Computed values

low-density a-InGaZnO4 (ρ = 4.75 g/cm³), O atom (bonded to 3 Ga at 1.87 to 1.90 Å), defect-free, melt-quenched sample 6; r²SCAN with semicore states (remark: such values missed their lab check; a learned potential made the glass); ¹⁷O QCC (C_Q) 5.80 MHz